formula; space group; theory; result
FeO13Te6; P-1; r2SCAN+U; bulk modulus 46 GPa
CsF6NpRb2; C2/m; r2SCAN+U; "minimum Np–F interatomic distance 2.32 Å; minimum Rb–F interatomic distance 2.78 Å; minimum Cs–F interatomic distance 2.90 Å"
Br8Pa2Rb; P-1; hybrid DFT (HSE06); theoretical band gap E_g 0.8 eV
Ag6Zn2Al; C2/c; DFT (r2SCAN); "Ag 4d orbital occupancy per atom 9.8; normalized first moment of the occupied Ag 4d projected density of states about E_F -5.32 eV; Zn 3d orbital occupancy per atom 10; normalized first moment of the occupied Zn 3d projected density of states about E_F -7.79 eV; Al 3p orbital occupancy per atom 2.7; normalized first moment of the occupied Al 3p projected density of states about E_F -3.63 eV"
Pd8SbV2; C2/m; DFT (r2SCAN); maximum ρλ over the transport axes 27.9 ×10⁻¹⁶ Ω m²
AgNbS3; P-1; r2SCAN+rVV10; "formation energy relative to the convex hull 63 meV atom⁻¹; atomisation energy per atom 4.58 eV/atom; D_calc 5.19 g/cm^3"
Nb3S; I-42m; DFT (r2SCAN); "reflectance (λ = 450 nm) 60 %; reflectance (λ = 550 nm) 60 %; reflectance (λ = 633 nm) 62 %; reflectance (λ = 650 nm) 63 %"
AlCu2LaZn; I-4m2; DFT (r2SCAN); "imaginary part of the interband dielectric function at 3 eV 8.4; imaginary part of the interband dielectric function at 5 eV 6.8"
Ag4Au5Bi; P4/mmm; DFT (r2SCAN); theoretical band gap E_g 0.0 eV
Ga2SrZn; Pnma; DFT (r2SCAN); V/N 22 Å³ per atom
Cu3Hf3Ni2; P-62m; DFT (r2SCAN); "average Bader volume per Hf atom 13.8 Å^3; average Bader volume per Ni atom 15.8 Å^3; average Bader volume per Cu atom 16.6 Å^3"
Ca7H12Cl2; P-6; hybrid DFT (HSE06); theoretical band gap E_g 4.8 eV
La4SnBiSe2; P2/m; r2SCAN+rVV10; "rigidity modulus 33.6 GPa; Young's modulus of elasticity 84.8 GPa; Poisson coefficient 0.26; D_calc 6.73 g/cm^3; bulk modulus (K) 59.7 GPa; universal anisotropy index A^U 1.6"
AuSnSbTe3; P21/m; hybrid DFT (HSE06); theoretical band gap E_g 0.6 eV
Sr2IrIn; Amm2; DFT (r2SCAN); "volume-normalized absorption cross section of a small nanosphere in water (400–700 nm) 23 μm²/μm³; volume-normalized absorption cross section of a small nanosphere in water (700–1350 nm) 7.1 μm²/μm³"
PdPt3V2; Pmm2; DFT (r2SCAN); "V_zz(Pd) 4.00 ×10²¹ V/m²; Pd quadrupolar asymmetry parameter η_Q 0.42; size of the Pd NMR quadrupolar coupling C_Q 63.9 MHz; highest Pd NQR frequency 18.6 MHz"